Task: estimate the DFT (r2SCAN) result for orthorhombic ordered Ta<sub>0.5</sub>Nb<sub>0.5</sub> (space group Cmmm, no. 65).
Answer: tantalum 5d occupation number per atom 4.0, barycentre of the filled part of the Ta 5d band referenced to the Fermi energy -1.67 eV, niobium 4d occupation number per atom 4.3 and barycentre of the filled part of the Nb 4d band referenced to the Fermi energy -1.67 eV